[r²SCAN+rVV10] BaAg2GaSe4 [I222, no. 23]: σ_abs/V for a small spherical nanoparticle in water at λ = 400–700 nm = 5.7 μm²/μm³, σ_abs/V for a small spherical nanoparticle in water at λ = 700–1350 nm = 8.0 μm²/μm³
[DFT (r2SCAN)] La3ScMg2 [P4/mmm, no. 123]: unscreened free-carrier plasma energy ħω_p = 2.95 eV, minimum unscreened plasma energy over polarizations = 2.41 eV, energy of the lowest-lying plasmon = 10.54 eV, LSPR quality factor −ε′/ε″ (λ = 633 nm) = 0.29, total solar absorptance of an opaque surface = 39 %, T_vis of a 10 nm film = 27 %
[DFT (r2SCAN)] Cu2SnSeS2 [Cmc2_1, no. 36]: modulus of rigidity = 27.4 GPa, Young modulus = 72.5 GPa, Poisson's coefficient ν = 0.33, density = 5.12 g/cm3, incompressibility K = 69.1 GPa, universal elastic anisotropy (A_U) = 0.31
[DFT (r2SCAN)] Sr2PuHfO6 [C2/m, no. 12]: E_above_hull = 39 meV/atom, cohesive energy (E_coh) = 6.49 eV per atom, density = 7.82 g/cm3, formation energy with SOC = -3.485 eV per atom